Electron transport in Sb2SeS2 (C2/m) was studied in HSE06+SOC, where its thermopower at 600 K for a doping level of 1e+18 cm⁻³ equals -575 μV K⁻¹, its thermopower at 600 K for a doping level of 1e+19 cm⁻³ equals -378 μV K⁻¹, its thermopower at 600 K for a doping level of 1e+20 cm⁻³ equals -189 μV K⁻¹ and its thermopower at 600 K for a doping level of 1e+21 cm⁻³ equals -37 μV K⁻¹.